| compound | space group | method | mdh* [m0] | effective density of states in the valence band at room temperature [cm⁻³] | energy spacing of the two uppermost valence bands [eV] |
|---|---|---|---|---|---|
| triclinic AgBr2Cl5 | P1, No. 1 | r2SCAN+rVV10 | 3.5 | 1.7e+20 | 0.46 |